At the optB88-vdW level, Tl2ICl (Pm) shows a calculated VBM–CBM gap of 1.56 eV.
At the DFT (PBEsol) level, MgIn₂SeS₃ (P1) (+3.6% uniaxial strain along [100]) (remark: without LO-TO splitting) shows a highest-frequency Γ mode without LO–TO splitting of 336 cm⁻¹.
At the hybrid DFT (HSE06) level, MgTa2O6 (Imm2) shows an enthalpy of formation of -2.90 eV atom⁻¹.
According to rev-vdW-DF2, W4Ru (I4/mmm) has a density of states N(E) averaged over approximately EF ± 0.2 eV of 1.145 states/eV per atom.
At the SG4 level, Ag₆Zn (C2/m) shows a volume of 16.3 Å^3/atom.
At the hybrid DFT (HSE06) level, Cd2OTe (I-42d) (-1.5% biaxial strain in the (001) plane) shows a calculated VBM–CBM gap of 0.48 eV.
At the hybrid DFT (HSE06) level, NdCu₂Ge₂ (I4/mmm) (remark: without LO-TO splitting) shows a highest-frequency Γ mode without LO–TO splitting of 247 cm⁻¹.
According to DFT (PBEsol), SrNiH₆ (R3̄m) has a Debye temperature from elastic constants of 429.7 K.
At the PET-MAD-S 1.6 (machine-learned potential) level, Fe2GaV (Fm-3m) (-2.25% biaxial strain in the (001) plane, other dimensions held) shows a frequency of the lowest Γ-point optical mode (negative values denote imaginary frequencies) of 252.1 cm⁻¹.
According to DFT (PBEsol), In₂Al₂SbAs₃ (P4̄m2) (-0.75% uniaxial strain along [001]) has a strain energy of 0.234 meV atom⁻¹ and a uniaxial normal stress (compression negative) of -0.368 GPa.
According to DFT (PBEsol), CsAgPo (P4/nmm) (+3% biaxial strain in the (001) plane, other dimensions held) has a strain energy of 7.865 meV atom⁻¹ and an average in-plane stress (tensile positive) of 1.109 GPa.
At the DFT (r2SCAN) level, VFe₄ (I4/mmm) (remark: doubtful) shows a density of states N(E) averaged over approximately EF ± 0.2 eV of 0.503 states/eV per atom, a degree of spin polarisation around EF of -12.05 % and a maximum local spin moment of 2.761 μB.